First-principles data

Crystal, Space group, Theory, Mean distance from In to its nearest neighbour [Å], Mean distance from Ga to its nearest neighbour [Å]
monoclinic In3GaNP2As, Pm, r²SCAN, 2.333, 1.960